Compound	Space group	Theory	Remark	Enthalpy of mixing ΔH_mix from the Immm end members CoNi₂Si₆ and CoPt₂Si₆ [meV/atom]
CoNiPtSi6	Imm2	PBE	doubtful: it includes the strain energy of another functional's geometry	11.45